* KBa2BiO [No. 10]: DFT-HSE06 theoretical width of the largest electronic gap close to EF 0.710 eV, theoretical gap between the highest occupied and lowest unoccupied levels 0.710 eV
* WAg [Cmme], (010) surface, 8.9 Å film: WC work function φ 4.73 eV
* Fe2CoNi2 [No. 166]: DFT-r2SCAN magnetic moment per atom 1.76 Bohr magnetons per atom
* Hf3S2Se3Te [No. 8], isolated sheet, N = 2 layers: r²SCAN+SOC ionization potential (IP) 5.19 eV